DFT results

crystal & space group & system & method & remark & result \\
\hline
Pt₃Cu & Cmmm, No. 65 & (201) face & r²SCAN & - & surface energy γ 1.73 J/m2 \\
Si-polar 3C-SiC(111) with adsorbed bromine & - & - & LDA & counted from the hydrogen-terminated face & induced surface stress -8.97 N/m \\